First-principles data

Crystal  Symmetry  System  Method  Remark  Result
Bi2OS2  P4/nmm  -  HSE12  -  optical absorption threshold at 10 per micron 2.028 eV; reflectance (589 nm) 40.10 %; refractive index at 589 nm 4.382; optical constant k at λ = 589 nm 0.543; refractive index at 193 nm 1.678; optical constant k at λ = 193 nm 2.533
ZrPtGe  Pnma  (0 1 0) face, t_film = 5.9 Å  DFT-PBEsol  -  WF 4.4 eV
L10 CoPt  P4/mmm  Cd substituting for Co, 1 in 16  MACE-MPA-0 (machine-learned potential)  -  substitutional energy 0.3 eV
Sc2Ge2Se5  Cm  -  DFT-PBEsol  -  bulk modulus K 54 GPa
In2AlTe4  I-42m  (101) surface, 5.7 Å film  DFT-PBEsol  -  mean distance to the closest neighbouring atom 2.679 Å; height difference between the highest and lowest nuclei in the film 4.059 Å; minimum distance between any two atoms 2.615 Å
NiZnAs  P4/nmm  (0 0 1) face, t_film = 11.0 Å  DFT (r2SCAN)  -  WF 4.4 eV
Mg2InRu3Co6C3  C2/m  -  PET-OMat-S (machine-learned potential)  -  transverse wave speed cT in a polycrystalline solid 3.755 km/s; Debye temperature from elastic constants 544.7 K
Ca3PdZn8  C2/m  -  hybrid DFT (HSE06)  -  N(E) within ~0.4 eV of EF 0.360 states/eV per atom
TiTa2Ge2  P4/mbm  (1 0 0) face, t_film = 10.1 Å  DFT (r2SCAN)  -  mean distance to the closest neighbouring atom 2.607 Å; height difference between the highest and lowest nuclei in the film 8.828 Å; minimum distance between any two atoms 2.578 Å
Sc4Ru3Pd  P4/mmm  copper replacing palladium (Cu(Pd)), 1/4 substitution  r²SCAN+SOC  -  N(E) within ~0.4 eV of EF 0.507 states/eV per atom
WCo8  I4/mmm  -  HSEsol  -  magnetization M 1.4 μB/atom
thortveitite-type In2Ge2O7  C2/m  Ru substituting for In, 1 in 6  DFT (r2SCAN)  -  lattice parameter a 6.660 Å; unit-cell parameter b 8.784 Å; unit-cell edge length c 4.907 Å; average bond length at the dopant site (6 nearest neighbors) 2.065 Å; change in average atomic volume -1.657 %
Pd3Cu7  C2/m  (100) surface, 12.9 Å film  hybrid DFT (HSE06)  -  N(E) within ~0.2 eV of EF 0.222 states/eV per atom
In3P2Sb  Cm  gallium replacing indium (Ga(In)) (site 1 of 6), 1/18 substitution  DFT-PBEsol  -  substitutional energy 0.0 eV
ZrTi3NbN5  R3m  neutral niobium-on-zirconium antisite defect (Nb(Zr)), 40 atoms per supercell, pure elements as reference  PET-MAD-S 1.6 (machine-learned potential)  doubtful: the cells may differ in a second way, such as a distortion that only some of them made, so their differences needn't come from the stated change  formation enthalpy 1.3 eV
Au2Ag3  C2/m  neutral B interstitial, 30-atom cell, Ag-rich  hybrid DFT (HSE06)  doubtful: it includes the strain energy of another functional's geometry  formation enthalpy 2.3 eV
CoSb2O6  P-31m  neutral cobalt-on-antimony antisite defect (Co(Sb)), supercell of 27 atoms  WC  not the ground state  net spin magnetisation per cell 11 Bohr magnetons; max. atomic spin moment ms 2.698 Bohr magnetons
Sr2CuGe2O7  P-42_1m  (1 0 0) face, t_film = 12.4 Å  PBEsol+DMFT  -  calculated electronic band gap 2.9 eV
ordered TiCl1.5Br1.5  P-62m  neutral vacancy on the titanium sublattice (V(Ti)), 24 atoms per supercell, pure elements as reference  rev-vdW-DF2  -  formation enthalpy 2.5 eV
HPbOI  Pnma  (010) surface, 8.3 Å film  DFT-PBEsol  -  CBM depth below vacuum 2.5 eV
Au6Ag2Ge  Cmmm  (0 1 0) face, t_film = 21.1 Å  HISS  doubtful: it includes the strain energy of another functional's geometry  surface energy σ 1.0 J/m²
Pd2AgS3  P-3m1  neutral vacancy on the palladium sublattice (V(Pd)) (6-fold site), 36 atoms per supercell, pure elements as reference  DFT (r2SCAN)  -  formation enthalpy 3.2 eV
Mo3Cr  P4/mmm  (1 1 0) face, t_film = 6.5 Å  DFT (LDA)  -  WF 4.9 eV
CrMn2Ni  Fm-3m  (1 1 0) face, t_film = 4.0 Å  DFT-PBEsol  doubtful  WF 4.7 eV
TiS2  I4_1/amd  aluminum replacing titanium (Al(Ti)), 1/8 substitution  SOGGA  -  substitutional energy 2.2 eV
CoNi3Cu2  P3m1  (11-20) surface, 4.9 Å film  DFT-PBEsol  -  WF 4.6 eV
CaZnGe  P-6m2  (11-20) face, t_film = 8.4 Å  DFT (r2SCAN)  doubtful: it includes the strain energy of another functional's geometry  surface energy σ 1.1 J/m²
Ni2SiO4 spinel  -  lithium replacing nickel (Li(Ni)), 1/8 substitution  hybrid DFT (HSE06)  doubtful: it includes the strain energy of another functional's geometry  substitutional energy 0.9 eV
Sr3Sn12P2Se13  P1  two dopants in close proximity  PET-OMat-S (machine-learned potential)  doubtful: the cells may differ in a second way, such as a distortion that only some of them made, so their differences needn't come from the stated change  pair interaction energy (negative = attractive) 0.002 eV
LaRh2GaGe  I4mm  silicon replacing gallium (Si(Ga)), 1/5 substitution  HISS  -  N(E) within ~0.4 eV of EF 0.337 states/eV per atom
Rb2NaRuF6  Fm-3m  (110) surface, 9.0 Å film  hybrid DFT (HSE06)  -  CBM depth below vacuum 3.5 eV
NbWAl6  C2/m  (0 1 0) face, t_film = 7.7 Å  DFT-PBEsol  -  calculated electronic band gap 0.0 eV